Simulation summary

We ran DFT (PBEsol) on ordered Hf₀.₂₅Zr₀.₇₅O₂ (space group I4̄2m, #121) (at 6 GPa) and found that its lattice constant a is 5.024 Å, its lattice constant c is 10.21 Å, its density is 7.480 g/cm³, its mean distance to the nearest neighbour is 2.068 Å, its shortest distance from Hf to its first shell of neighbours is 2.063 Å and its longest distance from Hf to its first shell of neighbours is 2.063 Å.